Computed values

crystal & symmetry & functional & result \\
\hline
VMoS4 & P-6m2 & r2SCAN+rVV10 & shear modulus 33.9 GPa; Young's modulus 83.9 GPa; Poisson ratio 0.24; density 4.26 g/cm³; hydrostatic bulk modulus 38.0 GPa; universal anisotropy index 5.9 \\
Rb2NiPt2Se4 & Fmmm & r2SCAN+rVV10 & electrons per atom (filled shells, Rb 4p) 6.0; band centre from the valence band top (filled shells, Rb 4p) -11.77 eV; electrons per atom (filled shells, Ni 3d) 8.8; band centre from the valence band top (filled shells, Ni 3d) -1.44 eV; electrons per atom (filled shells, Pt 5d) 8.8; band centre from the valence band top (filled shells, Pt 5d) -3.02 eV \\
MgCo4Sn6 & I-42m & r²SCAN & formation energy 0.02 eV per atom \\
LiInSnO4 & Imma & r²SCAN & formation energy -1.92 eV per atom \\
Co3SnN & Fd-3m & r²SCAN & unscreened plasma energy of free electrons 1.64 eV; lowest plasmon 14.44 eV; sunlight absorbed by an opaque piece 45 %; daylight through a 10 nm film 22 %; mean interband ε2 from 800 to 2500 nm 37 \\
Cs2AcPuO6 & Fm-3m & r2SCAN+U & electrons per atom (filled shells, Pu 6d) 1.7; band centre from the valence band top (filled shells, Pu 6d) -2.91 eV; electrons per atom (filled shells, Pu 5f) 4.7; band centre from the valence band top (filled shells, Pu 5f) -1.78 eV; electrons per atom (filled shells, O 2p) 4.6; band centre from the valence band top (filled shells, O 2p) -1.64 eV \\
CaNiCu2 & R-3m & r²SCAN & interband ε2 (0.5 eV) 86; interband ε2 (0.75 eV) 48; interband ε2 (1 eV) 34; interband ε2 (1.25 eV) 24; interband ε2 (1.5 eV) 19; interband ε2 (2 eV) 16 \\
Ba2YCu2InO7 & P4/mmm & r2SCAN+U & largest spin moment within a sphere 0.57 μB \\
PdGeTe3 & C2/m & r2SCAN+rVV10 & elastic constant (C11) 32.4 GPa; elastic constant (C12) 12.5 GPa; elastic constant (C13) 13.1 GPa; elastic constant (C22) 102 GPa; elastic constant (C23) 18.6 GPa; elastic constant (C33) 28.4 GPa \\
NaBaB5O9 & P21/c & r²SCAN & mean electron effective mass 0.73 electron masses \\
yttrium ferroborate (YFe3(BO3)4) & P3121 & r2SCAN+U & bulk over shear modulus 2.38; longitudinal sound speed 7.89 km/s; transverse sound speed 4.09 km/s; mean sound speed 4.58 km/s; Debye temperature 635 K; minimum lattice thermal conductivity 1.9 W/(m K) \\
NaCuAsO4 & P21/c & r²SCAN & distance to the next valence band of its spin 0.00 eV \\
La2CuGe6 & Amm2 & r²SCAN & volume 21.5 Å³ per atom \\
HfTiPdAu & P4mm & r²SCAN & mean Bader charge (Hf) 0.99 e; mean Bader charge (Ti) 1.02 e; mean Bader charge (Pd) -0.94 e; mean Bader charge (Au) -1.07 e \\
CuInF5 & C2/c & r²SCAN & shear modulus 32.1 GPa; Young's modulus 84.9 GPa; Poisson ratio 0.32; density 4.86 g/cm³; hydrostatic bulk modulus 74.1 GPa; universal anisotropy index 3.6 \\
GdRuCu & Imma & r²SCAN & quadrupole coupling size (Ru) 50.6 MHz; highest NQR line (Ru) 15.2 MHz; field gradient Vzz (Cu) -5.48 ×10²¹ V/m²; field gradient's asymmetry (Cu) 0.10; quadrupole coupling size (Cu) 29.1 MHz; highest NQR line (Cu) 14.6 MHz \\
La2InGe2 & P4/mbm & r²SCAN & elastic constant (C11) 85.0 GPa; elastic constant (C12) 37.6 GPa; elastic constant (C13) 49.5 GPa; elastic constant (C33) 118 GPa; elastic constant (C44) 49.6 GPa; elastic constant (C66) 34.0 GPa \\
AgN3O4 & Pbca & r²SCAN & mean Bader charge (Ag) 0.77 e; mean Bader charge (N) 0.40 e; mean Bader charge (O) -0.49 e \\
Ca3Mg2Al4 & C2/m & r²SCAN & wavelength (dip in reflectance) 460 nm; reflectance (dip in reflectance) 56 % \\
Zr2FeP & P21/m & r²SCAN & electrons per atom (filled shells, Zr 4d) 3.2; band centre from the Fermi level (filled shells, Zr 4d) -2.06 eV; electrons per atom (filled shells, Fe 3d) 6.8; band centre from the Fermi level (filled shells, Fe 3d) -2.33 eV; electrons per atom (filled shells, P 3p) 3.8; band centre from the Fermi level (filled shells, P 3p) -4.31 eV \\
Y11Ni4Al9 & Cmmm & r²SCAN & elastic constant (C44) 43.7 GPa; elastic constant (C55) 57.9 GPa; elastic constant (C66) 38.4 GPa \\
MgCo4Zn8 & I4/mmm & r²SCAN & quadrupole coupling size (Co) 27.2 MHz; highest NQR line (Co) 5.83 MHz \\
La2In2Sn & Cmcm & r²SCAN & electrons per atom (filled shells, In 5p) 2.2; band centre from the Fermi level (filled shells, In 5p) -2.31 eV; electrons per atom (filled shells, Sn 5s) 1.3; band centre from the Fermi level (filled shells, Sn 5s) -7.41 eV; electrons per atom (filled shells, Sn 5p) 2.9; band centre from the Fermi level (filled shells, Sn 5p) -2.08 eV \\
cerous arsenate (CeAsO4) & I41/amd & r2SCAN+U & mean electron effective mass 9.90 electron masses \\